compound & symmetry & case & theory & result \\
\hline
Ba2AuP & Fm-3m & - & r2SCAN+rVV10 & bulk modulus B 44 GPa \\
Cu6Cr3RhMo4O24 & R-3 & - & r2SCANh & V/N 10 Å^3/atom \\
W15Te6Se14S10 & P-6 & - & HSE06+D3 & V/N 20 Å^3/atom \\
Ca2OCl2 & Ibam & - & r2SCAN, without spin-orbit coupling, over all directions & effective mass of electrons 0.71 m0 \\
orthorhombic-II hafnium oxide & - & (102) facet & r2SCAN & E_surf 1.5 J/m^2 \\
NiPtO3 & Pna21 & - & r2SCAN+U & V/N 10 Å^3/atom \\
Ca2FeMo3O12 & C2/c & - & r2SCAN+U & ΔE_f -2.4 eV atom⁻¹ \\
GeIrSe & Pbca & - & r2SCAN+rVV10 & theoretical E_gap 0.7 eV \\
Na3Se4 & C2 & gap: HSE06, wavelength: 193, period: 100, width: 30, height: 150 & r2SCAN with the gap of HSE06, with independent particles & film refractive index at 193 nm 1.89; imaginary refractive index k of the film at 193 nm 1.12 \\
Cu5AgAl6Si11P20Se4 & P1 & nonmagnetic calculation & HSE06 & ΔE_f -0.4 eV atom⁻¹ \\
Sc2Ti3Ni4CuSn4Sb & Imm2 & - & r2SCAN & V/N 18 Å^3/atom \\
Ra2Ge & Pnma & - & HSE06 & theoretical E_gap 0.0 eV \\
InGaO2 & Ima2 & - & HSEsol & V/N 14 Å^3/atom \\
Ag2MgSiTe4 & I-42m & temperature: 600, bands: hse06, carriers: holes, doping: 19 & AMSET without the carriers' screening of phonons (r2SCAN's bands fitted to HSE06's, with spin-orbit coupling) & μ_p at 600 K from AMSET 36 cm² V⁻¹ s⁻¹; second-best-axis μ_p at 600 K computed with AMSET 38 cm² V⁻¹ s⁻¹; POP share of the total hole scattering rate at 600 K (pure crystal) 95 %; polar optical phonon scattering rate of holes in the pure crystal at 600 K 69.5 per ps; hole mobility at p = 10¹⁹ cm⁻³ and 600 K (AMSET) 27 cm² V⁻¹ s⁻¹; p-type conductivity at p = 10¹⁹ cm⁻³ and 600 K (AMSET) 43 S/cm \\
CaPb4Se5 & P4/nmm & - & r2SCAN+rVV10 & V/N 28 Å^3/atom \\
Be3SiAs2Se2 & Pmc21 & - & r2SCAN & G-modulus 59 GPa; elastic modulus 143 GPa \\